Calculations on zinc aluminum sulfide [P3m1] with DD-RSH-CAM with spin-orbit coupling yield a theoretical VBM–CBM gap of 1.75 eV. As measured, ZnAl2S4 (spinel, Fd-3m) has a band gap of 3.42 eV.
Calculations on ilmenite-type NiMnO3 (start: HSE06) with spin-polarised G0W0 from HSE06 (with PBE+U's spin-orbit coupling added) yield a fundamental gap from one-shot GW on top of HSE06 including spin–orbit effects of 3.49 eV, an exchange splitting of the conduction band minimum from G0W0 on top of HSE06 including spin-orbit coupling of 0.14 eV and a separation between the CBM and the lowest empty d state in spin-orbit-corrected one-shot GW starting from HSE06 of 0.00 eV.
Calculations on MoSi2N4 [P-6m2] with HSE06 yield a total magnetic moment per atom of 0.00 μB/atom.
With r2SCAN+rVV10, we obtain for CuScP2Se6 [P-31c] a ΔHf of -0.59 eV per atom.